isolated slab with 2 metal-atom layers built from bulk P21/c HfO2 in the (111) orientation, after adsorption of 4 H2O per 49 Å² on each of the two surfaces
functional: r2SCAN on r2SCAN+rVV10 geometries
remark: not checked against measurements
relative energy (references: bulk monoclinic P21/c and free H2O, 0 K): -145.6 meV per cation

a free-standing (010) film of 6 cation layers cut from polar orthorhombic (Pca21) Hf0.5Zr0.5O2, polar axis c, Hf and Zr in alternate planes, with 4 H2O taken up on each face per 27 Å² cell
functional: one-shot HSE06 on r2SCAN+rVV10 orbitals and geometries
remark: not checked against measurements
relative energy (references: bulk monoclinic P21/c and free H2O, 0 K): -102.5 meV per cation
parent bulk phase energy with the monoclinic (P21/c) bulk set to zero: 66.1 meV per cation

isolated slab with 8 metal-atom layers built from bulk P21/c ZrO2 in the (110) orientation, after adsorption of 2 H2O per 39 Å² on each of the two surfaces
functional: PBEsol on r2SCAN+rVV10 geometries
remark: not checked against measurements
relative energy (references: bulk monoclinic P21/c and free H2O, 0 K): 34.4 meV per cation